Simulation summary

Li1 Pt1 Sn1 [F$\bar{4}$3m, no. 216] / r²SCAN / bulk modulus: 88 GPa
In3Al3NP5 [P3m1] / GFN1-xTB (tight binding) / bulk modulus: 70 GPa
CaMg4Sn3 [P4/mmm] / PET-MAD-S 1.6 (machine-learned potential) / bulk modulus: 42 GPa
NiCuAl3 [R3m] / SevenNet-0 (machine-learned potential) / bulk modulus: 116 GPa
Ta2O5 [C2/m] / GGA-PBEsol / bulk modulus: 67 GPa
MgGaAlSe2STe [P1] / GGA-PBEsol / bulk modulus: 36 GPa
As1 Sb1 Sr2 Zn1 [Cmc2$_1$, no. 36] / PET-OMat-S+D3(BJ) (machine-learned potential) / bulk modulus: 37 GPa
RhCo3Ni2 [P3m1] / r²SCAN / bulk modulus: 227 GPa
Be1 Cd2 Hg2 S5 [P1, no. 1] / SevenNet-0 (machine-learned potential) / bulk modulus: 54 GPa
Hf1 Ta5 W6 [Immm, no. 71] / GGA-PBEsol / bulk modulus: 247 GPa
Al4 Au4 Sr3 Y1 [Pm, no. 6] / MACE-MPA-0 (machine-learned potential) / bulk modulus: 53 GPa
Nb8Pd [Fmmm] / GGA-PBEsol / bulk modulus: 191 GPa
MgHg2SSe2 [P1] / r²SCAN / bulk modulus: 52 GPa
Co2 Cu3 Ni1 [P3m1, no. 156] / SevenNet-0 (machine-learned potential) / bulk modulus: 161 GPa
Al2 Ca1 Pd1 Si1 [Fmm2, no. 42] / GGA-PBEsol / bulk modulus: 92 GPa
Co1 Ge1 Mn1 Ti1 [F$\bar{4}$3m, no. 216] / GGA-PBEsol / bulk modulus: 217 GPa
Br6 Cs2 Ta1 [P$\bar{3}$m1, no. 164] / WC / bulk modulus: 13 GPa
Cd4 Hg1 S3 Se2 [Imm2, no. 44] / PET-MAD-S 1.6 (machine-learned potential) / bulk modulus: 54 GPa
MnAl6Si2 [P-62m] / r²SCAN / bulk modulus: 104 GPa
Co1 Ga2 Ti6 [P$\bar{6}$2m, no. 189] / HSE / bulk modulus: 138 GPa
Cd3 Hg9 S10 Se2 [Pm, no. 6] / PET-OMAD-S (machine-learned potential) / bulk modulus: 57 GPa
Ag1 Hf2 Nb1 [P4/mmm, no. 123] / GGA-PBEsol / bulk modulus: 128 GPa
InAlPSb [P21/m] / PET-OMAD-S (machine-learned potential) / bulk modulus: 50 GPa
As1 Au3 Cs1 Rb2 Sb1 [R3m, no. 160] / r²SCAN / bulk modulus: 20 GPa